r2SCAN meta-GGA predicts that the (11-20) surface of InGa2AlP4 in P3m1 (7.8 Å film) has a surface energy σ of 0.73 J m⁻². r2SCAN+rVV10 predicts that orthorhombic HfZrCu6 in Pmm2, orthorhombic has a DOS near EF (about ±0.4 eV) of 0.462 states/eV per atom. HSE06 hybrid DFT gives Nb(Mo) in orthorhombic IrMoO5 in Amm2, orthorhombic (1 out of 4) (remark: doubtful: the average over energy may be far from the value at the Fermi level itself, and can even change the other way) a DOS near EF (about ±0.4 eV) of 0.194 states/eV per atom. HSE06 hybrid DFT gives orthorhombic Sc4As3S in Cmmm, orthorhombic a DOS near EF (about ±0.4 eV) of 0.208 states/eV per atom. r2SCAN meta-GGA gives triclinic V4O2HF7 in P1, triclinic (remark: doubtful: two programs disagree under PBEsol) a conduction-band effective mass of 5.03 mₑ. PBEsol+D3(BJ) gives V(As) (q = 0) (site 4 of 4) in monoclinic Ga8PAs4Sb3 in Cm, monoclinic (32 atoms per supercell, pure elements as reference) (remark: doubtful: it includes the strain energy of another functional's geometry) a formation enthalpy of 2.96 eV. PET-MAD-S 1.6+D3(BJ) (machine-learned potential) predicts that monoclinic BaSr5Au4Zn4As8 in C2/m, monoclinic has a polycrystalline shear wave velocity of 2.134 km s⁻¹ and a Debye temperature from elastic wave velocities of 245.6 K. PET-OMAD-S (machine-learned potential) predicts that V(Te) (q = 0) (next to 2 Cd and 2 Mg) in orthorhombic Mg2CdZnTe4 in Pmm2, orthorhombic (32 atoms per supercell, pure elements as reference) has a formation enthalpy of 2.56 eV. N12-SX predicts that the (11-20) surface plane of trigonal YCuSe2 in P3m1, trigonal (t_film = 8.1 Å) has an electron affinity χ of 2.66 eV. PET-OMat-S (machine-learned potential) gives TiV3Ru2Si4 in Amm2 a Voigt–Reuss–Hill shear modulus of 102.2 GPa, a VRH Young's modulus of 256.9 GPa, a highest Gamma-point phonon wavenumber of the calculated cell of 467.4 1/cm, a Poisson's ratio from the Hill-averaged bulk and shear moduli of 0.257, a polycrystalline P-wave velocity of 7.123 km s⁻¹ and a polycrystalline shear wave velocity of 4.076 km s⁻¹. r2SCAN+D3(BJ) predicts that Li(i) (q = 0) in tetragonal RbO8 in P4/mmm, tetragonal (supercell of 36 atoms) has a maximum host-atom displacement of 0.483 angstrom. r2SCAN+D3(BJ) predicts that a sheet of Cu2MoCl6 in R3 (1 layer) has a DOS near EF (about ±0.2 eV) of 0.574 states/eV per atom, a spin polarisation of the electronic states near the Fermi level of 99.99 % and a maximum spin magnetic moment on a single atom of 1.816 μ_B. rev-vdW-DF2 gives the (010) surface plane of orthorhombic WAs2 in Cmc2_1, orthorhombic (t_film = 11.7 Å) (remark: doubtful: it includes the strain energy of another functional's geometry) a surface energy σ of 1.27 J m⁻². WC predicts that V(O) (q = 0) in monoclinic NaOH (24 atoms per supercell, pure elements as reference) (remark: doubtful: it includes the strain energy of another functional's geometry) has a formation enthalpy of 3.59 eV. r2SCAN meta-GGA gives tetragonal Mg2SeS in P-4m2, tetragonal a Voigt–Reuss–Hill shear modulus of 19.56 GPa, a VRH Young's modulus of 52.50 GPa, a mixing enthalpy with respect to F-43m MgSe and F-43m MgS of 7.646 meV atom⁻¹, a Poisson's ratio from the Hill-averaged bulk and shear moduli of 0.342, a polycrystalline P-wave velocity of 5.469 km s⁻¹ and a polycrystalline shear wave velocity of 2.679 km s⁻¹. PET-MAD-S 1.6 (machine-learned potential) gives monoclinic Sc6Bi3TeS2 in C2/m, monoclinic a formation energy from the elements of -1.30 eV per atom. HISS predicts that the (010) surface of Sc2S3 in Fddd (7.7 Å film) has an electron affinity χ of 3.78 eV. PBEsol+DMFT predicts that Cr(Zr) in cubic ZrN (6.25% Cr substitution) has a largest long-lived d-shell local moment in the paramagnetic state of 2.586 μ_B and a max. d-shell μ_inst of 2.849 μ_B. PBEsol+D3 gives monoclinic Sn3Si3N8 in Pm, monoclinic (remark: doubtful: it includes the strain energy of another functional's geometry) a formation energy from the elements of -0.43 eV per atom. r2SCAN meta-GGA gives V(Se) (q = 0) in a sheet of Hf3S2SeTe3 (supercell of 36 atoms) (remark: doubtful) a work function φ of 4.40 eV. DFT (PBEsol) predicts that Ta(Sr) in tetragonal SrLa4 in I4/mmm, tetragonal (1 out of 5) has a substitution energy E_sub of 2.30 eV. HSE06 hybrid DFT predicts that the (010) surface plane of monoclinic RbGaP in C2/m, monoclinic (t_film = 4.0 Å) has a calculated lowest direct bandgap of 1.138 eV. vdW-DF-C09 gives a (001) film of Pt6Cu5Sb (about 12 Å thick (on the ordered crystal's own axes)) a work function φ of 5.20 eV. r2SCAN meta-GGA predicts that Ta(Nb) (site 8 of 8) in orthorhombic Nb8As3P5 in Pmm2, orthorhombic (6.25% Ta substitution) has a lattice constant a of 3.376 angstrom, a unit cell dimension b of 3.388 angstrom, a unit cell dimension c of 23.16 angstrom, a mean dopant–neighbour distance over the 6 closest atoms of 2.599 angstrom and a change in average atomic volume of -0.097 %.